First-principles data

tetragonal SnO2 (P42/mnm) with 6.25% of the Sn atoms replaced by Nb (1.7×10²¹ cm⁻³), without spin-orbit coupling, periodic arrangement of neutral dopant atoms, undoped bulk r2SCAN cell dimensions by HSE06 on r2SCAN geometries (remark: not checked against measurements) → mean energy of the minority-spin Nb d level in the conduction band (above the valence band edge) 6.03 eV, bottom of the minority-spin Nb d level in the conduction band (above the valence band edge) 5.68 eV, top of the minority-spin Nb d level in the conduction band (above the valence band edge) 6.31 eV, electron occupancy of the spin-down (minority) Nb d level in the conduction band 0.0 %, share on Nb of the minority-spin Nb d level in the conduction band 57 %